DFT results

1. In3Al3NP5 in P3m1, +1% uniaxial strain along [1-100]: LDA energy relative to the unstrained cell 0.617 meV/atom, uniaxial stress, positive in tension 1.042 GPa
2. tetragonal ZrTaV₂Ge₂ in No. 99: HSE06 lowest optical phonon at the zone centre (negative if imaginary) 99.36 cm⁻¹